Calculated properties

HfZrO₄ (HZO) in Cmmm, (100) slab, 3.4 Å film / PBE / surface energy 2.01 J/m2
(111) L12 PtCu₃ surface, 4.3 Å film / PBE (remark: doubtful) / density of states within about 0.2 eV of the Fermi level 0.467 states/eV per atom